First-principles data

| Formula | Space group | Case | Theory | Surface energy per unit area [J m⁻²] | observed |
|---|---|---|---|---|---|
| bcc Nb | - | (110) face | DFT-r2SCAN | 2.21 | Nb (Im-3m): mean surface energy 2.1 J/m² (high temperature, near melting point) |
| Pd2 Sc1 Si2 | No. 139 | (114) face | DFT-r2SCAN | 1.52 | - |
| Pb1 Y3 | No. 221 | (111) face | DFT-r2SCAN | 0.90 | - |
| cubic ReO3 | Pm-3m | (111) surface | DFT-PBE | 0.71 | - |
| Os2 Y1 | No. 227 | (100) face | DFT-r2SCAN | 2.36 | - |
| ScRu2Sb | Fm-3m | (111) surface | r2SCAN+rVV10 | 2.60 | - |
| Al1 La3 | No. 221 | (100) face | DFT-r2SCAN | 0.83 | - |
| Cu2 Hf1 Si2 | No. 139 | (112) face | DFT-r2SCAN | 1.28 | - |
| B2 YMg | No. 221 | (100) face | DFT-r2SCAN | 1.03 | - |
| C2 Nb1 Ti1 | No. 123 | (110) face | DFT-r2SCAN | 1.57 | - |
| B2 C1 Pt2 Y1 | No. 139 | (112) face | DFT-r2SCAN | 1.26 | - |
| Ga1 I6 Y1 | No. 146 | (0001) face | r2SCAN+rVV10 | 0.10 | - |